Computed values

K₃NaO₈Ru₂ in C2/c; r²SCAN; ΔEf -1.5 eV atom⁻¹
AlGa₂InO₆(100) in C2/m; PBEsol; E_surf 0.6 J/m^2
Cu₃Mn₂Pt₂(311̄) in C2/m; r²SCAN (remark: on (31−1), next to Mn); kinetic barrier to dissociative adsorption of H₂ gas with the r2SCAN meta-GGA 0.48 eV; DFT-r2SCAN transition-state energy for bond cleavage in H₂ 0.48 eV
MgAl2SiN4 in Pmn21; HSE06; theoretical bandgap energy 5.7 eV
O₁₁SnTa₄ in P6₃22; HSE06; theoretical bandgap energy 3.3 eV
As₂Ba₁₀Se₇ in P2₁/c; r²SCAN; compression modulus 34 GPa
CrSe₂ in Fd3̄m; r2SCAN+rVV10; mean atomic volume 21 Å^3/atom
ilmenite-type CuO₃V in R3̄; r2SCAN+rVV10; theoretical bandgap energy 0.7 eV
Ba₂BiI₂K in P3̄m1; r2SCANh; theoretical direct gap Eg^dir 1.94 eV; theoretical E_gap with SO coupling 1.46 eV; density 4.61 g/cc; energy above the convex hull of competing phases 1 meV/atom
MgWO₄·H₂O in P1̄; r²SCAN; magnetic moment per atom 0.0 μB per atom
N₇O₄Ti₉ in P3̄m1; r²SCAN; density 4.81 g/cc; energy above the convex hull of competing phases 62 meV/atom; cohesive energy Ec 6.65 eV atom⁻¹; D(EF) 0.40 per eV per atom
Se₂Zr in Fd3̄m; r2SCAN+rVV10; magnetic moment per atom 0.0 μB per atom
Pb2ZnSi2O7 in P42/mnm; DD-r2SCANH with spin-orbit coupling; theoretical bandgap energy 5.1 eV
KC2As in Cmcm; r²SCAN; ΔEf -0.3 eV atom⁻¹
AlLiMg₄Te₈Zn₂(213) in I4̄m2; r²SCAN; E_surf 0.4 J/m^2
NaNi2CoO6 in P2/m, (001) surface, no spin; r2SCAN+U+rVV10 (remark: may be polar); E_surf 0.5 J/m^2
Al₇Cr₃Te₁₄ in P3̄; r2SCAN+U+rVV10 (remark: the magnetic order is undecided); highest magnetic moment on any atom 3.67 μB; magnetization 0.18 T; modulus of the electron spin polarization P(EF) 100 %; energy advantage of parallel spin alignment over the best alternative arrangement 0.0 meV per magnetic atom
MgZnS2 in I-42d; r²SCAN; density 3.03 g/cc; energy above the convex hull of competing phases 27 meV/atom; cohesive energy Ec 3.58 eV atom⁻¹
CsHfN₄Re in R3̄m; r²SCAN; compression modulus 37 GPa
Ag₃O₄P in P4̄3n; r²SCAN; density 6.37 g/cc; energy above the convex hull of competing phases 14 meV/atom [measured: density = 6.37 g/cm³]
C₂N₄Si in I4₁22; HSE06; theoretical direct gap Eg^dir 5.47 eV
O₃₂Sb₁₂Ta₃V in P1; r²SCAN (remark: the magnetic order is undecided); highest magnetic moment on any atom 1.42 μB; magnetization 0.04 T
Mg₃O₁₆Te₂Zn₇ in C222₁; r²SCAN; compression modulus 152 GPa
ZnMn(BO3)2 in R-3; r2SCAN+rVV10; theoretical bandgap energy 2.6 eV